polar orthorhombic (Pca21) HfO2 with Al on 6.25% of the cation sites and compensating vacancies on 1.56% of the O sites, (001) film at +2% biaxial strain, one quasi-random Hf30Al2O63 cell, single domain, axis 1 the long one and 3 along the polarization as counted from fluorite by r2SCAN+rVV10 → clamped-ion contribution to the piezoelectric constant e33 0.49 C m⁻², internal-strain contribution to the piezoelectric constant e33 -2.28 C m⁻², clamped-ion component C33 of the elastic tensor 436 GPa
gaseous LaCl3(PH3), name: trichloro(phosphine)lanthanum by ωB97M-V without VV10//ωB97X-D3(BJ) (remark: not checked against measurements) → isotropic static electronic polarizability 17.2 Å^3
pentamolybdenum trisilicide (#140), V_MoV_Si by r²SCAN (remark: this method missed its lab check on diffusion in compounds; a lower path may exist) → migration barrier in the basal plane 2.98 eV, E$_{a}$ for diffusion in the a–b plane, formation energy included, stoichiometric material at 300 °C 5.64 eV, in-plane (basal) migration barrier E$_{m}$ (reference: lowest metastable intermediate on the path) 2.03 eV, c-axis migration barrier 2.02 eV, activation enthalpy for diffusion parallel to c, ΔH$_{f}$ + ΔH$_{m}$, at stoichiometry and 300 °C 4.67 eV
β-trisilicon tetranitride (#176), ($\mathrm{H_{i}}$ + $\mathrm{Mg_{Si}}$) complex, charge 0, spin 1/2, about Cs symmetry, nucleus: Si with 4 N at 1.74 Å, 3.3 Å from the atom with the most spin, mean of 2 alike by PBEsol on HSE06 geometries → Voronoi spin population of the atom 0.001 electrons
amorphous MoO$_{3}$ with 4.1 OH/nm² (model of the native oxide on Mo), tricarbonyl(2,3-dimethylbutadiene)ruthenium adsorbed, 1.46 nm² supercell by optB88-vdW//r2SCAN+rVV10 (remark: not checked against measurements; an electron probably moves on adsorption; one patch of a glass that a learned potential made) → ΔE$_{ads}$ for the molecularly adsorbed state (negative = stable) -1.14 eV
substitutional N at the O site in a-InGaZnO with In:Ga:Zn = 2:3:1 by r²SCAN (remark: a learned potential made the glass; not checked against measurements, and a related check on crystals missed; the sites that gave a value needn't be typical) → standard deviation over sites of the reaction energy for filling the O vacancy from ½N$_{2}$ (charge 0 when empty, -1 when filled, Fermi level at the CBM) 0.61 eV, standard deviation over sites of the reaction energy for filling the O vacancy from ½N$_{2}$ (charge +2 when empty, -1 when filled, Fermi level at the CBM) 0.87 eV
amorphous indium zinc oxide (In:Zn = 1:2) with self-trapped holes forming a peroxide defect of charge +2, charge +2, as a peroxide ion, with O bonded to Zn at 1.93 Å, In at 2.17 Å, Zn at 2.29 Å, and O bonded to Zn at 2.05 Å, In at 2.29 Å by r²SCAN (remark: a learned potential made the glass; the holes would rather be in the valence band) → interatomic distance in the O–O bond 1.499 Å, highest harmonic frequency from a partial Hessian of the defect atoms only 812 1/cm, mean Bader atomic charge Q$_{B}$ of the specified O atoms -0.70 e
bulk crystalline CaF$_{2}$ (Fm-3m), etch reaction CaF2(s) + HCl(g) → CaFCl(g) + HF(g) by rev-vdW-DF2//r2SCAN+rVV10 (remark: only r2SCAN+rVV10 has a lab check's verdict) → energy of the overall reaction per atom removed 3.96 eV
Ru(acac)3 adsorbed on Ru(0001) precovered with 5.7 NH per nm², 1.59 nm² cell, acac: acetylacetonate by rev-vdW-DF2 → minimum adsorbate–surface O–Ru distance 2.12 Å, minimum adsorbate–surface C–Ru distance 2.21 Å, longest C-C bond length in the adsorbate 1.52 Å, r$_{max}$(Ru–O), adsorbate-internal bonds 2.06 Å, r$_{max}$(C–O), adsorbate-internal bonds 1.41 Å
tetragonal (P42/nmc) ZrO2 with Al on 12.5% of the cation sites and Ta on 12.5% of the cation sites, stress-free, one quasi-random Zr24Al4Ta4O64 cell by GGA-PBEsol (remark: not checked against measurements; the tetragonal cell is distorted, and is tetragonal only on average) → theoretical band gap (counting any defect levels) 3.73 eV
amorphous InGaZnO4 (cooled at 270 K/ps), Zn atom (neighbours O at 1.92, 1.96 and 1.97 Å; H at 1.78 Å; nearest metal Ga at 2.97 Å; 1.78 Å from the defect) at an O vacancy holding one H (charge +1; as H on metal; the missing O was bonded to 2 In and 2 Zn; nearest metals Zn at 2.0 Å, Zn at 2.0 Å, In at 2.1 Å, Zn at 3.2 Å and Ga at 3.3 Å) by r²SCAN (remark: such values missed their lab check; a learned potential made the glass; includes a lasting rearrangement of the glass) → ⁶⁷Zn quadrupolar coupling constant C_Q -13.5 MHz, electric field gradient asymmetry parameter 0.61
4H-carborundum (#186), $\mathrm{Cu_{Si}}$ center, hexagonal Si site, spin moment 3 μB in charge state 0 and 2 μB in charge state -1 by DD-r2SCAN → ΔQ in the one-dimensional configuration coordinate diagram (0/-1) 0.79 amu^½ Å, largest atom displacement on changing charge state, 0/-1 0.06 Å
an isolated pair of neutral He and Mn atoms, lowest electronic state found, spin-unrestricted by scalar-relativistic r2SCAN → S² expectation value at an internuclear distance of 0.6 Å 0.96, S² expectation value at an internuclear distance of 0.7 Å 1.14, S² expectation value at an internuclear distance of 0.8 Å 3.77, S² expectation value at an internuclear distance of 0.9 Å 3.79, S² expectation value at an internuclear distance of 1 Å 3.85, S² expectation value at an internuclear distance of 1.1 Å 3.97
Si vacancy with added 2 H near the interface of SiO2 on 4H-SiC(11-20), 2.3 Å on the 4H-SiC side of interface 1 by HSE (remark: one site in one model; the defect moves or rebonds away from this site; not checked against measurements) → binding energy (positive if bound) relative to 2 separate atoms of interstitial H 6.8 Å into the 4H-SiC (Fermi level at mid-gap of 4H-SiC) 6.50 eV
initially clean RuO$_{2}$(110) with 3.4 nm⁻² of O replaced, each by 2 Cl, reaction O(surface) + Cl2(g) → 2 Cl(surface) + 1/2 O2(g), 1.18 nm² surface cell by RPBE//r2SCAN+rVV10 (remark: not checked against measurements; its electronic state is in doubt) → integral reaction energy at this coverage, averaged from zero coverage -0.75 eV
Ge(100)-(2×1), with one OH and one H on each dimer, and every OH on the same side of the row, band of the C-H stretch of CH2 bonded to C and N (mixed with the symmetric C-H stretch of CH3 bonded to N; the lower in wavenumber of 2 such; one mode per cell) at the reacting site after the step O-H* + Hf(NEtMe)4 → O-Hf(NEtMe)3* + HNEtMe, 1.3 nm² cell by GGA-PBEsol (remark: the product may have lower forms) → wave number (harmonic) 2866 1/cm